Calculated properties

Crystal & Symmetry & Functional & Result \\
\hline
WZnAl$_2$ & I$\bar{4}$m2, #119 & WC & near-Fermi-level density of states (DOS, window half-width ≈ 0.2 eV) 0.142 states/eV per atom \\
CsRb$_2$ReO$_4$ & I$\bar{4}$, #82 & HISS & calculated minimum direct band gap 4.071 eV \\
KScSe$_2$ & P$\bar{3}$m1, #164 & PBEsol & lowest zone-center optical phonon frequency (negative if imaginary) 92.22 cm⁻¹; one-third of the trace of the high-frequency dielectric tensor 6.663; directionally averaged long-wavelength refractive index 2.581; birefringence Δn (n$_e$ − n$_o$) -0.529 \\
La$_2$AgAl$_7$ & P4mm, #99 & PET-OMAD-S (machine-learned potential) & cell volume per atom 21 Å3/atom \\
EuFeGe$_3$ & I4mm, #107 & N12 & calculated energy gap 0.0 eV \\
Ca$_4$YScSe$_6$ & C2/m, #12 & PBEsol & cell volume per atom 24 Å3/atom \\
CsLaLuF$_7$ & Amm2, #38 & SOGGA & formation energy from the elements -3.8 eV atom⁻¹ \\
Ba$_4$ZrSnO$_8$ & Cmmm, #65 & PET-OMat-S (machine-learned potential) & modulus of rigidity (Hill average) 51.08 GPa; modulus of elasticity (Hill average) 131.0 GPa; frequency of the highest optical mode at Γ in the computed cell 704.6 cm⁻¹; VRH Poisson's ratio 0.282; longitudinal sound velocity v$_l$ (polycrystalline) 5.247 km s⁻¹; transverse elastic wave velocity in the polycrystal 2.889 km s⁻¹ \\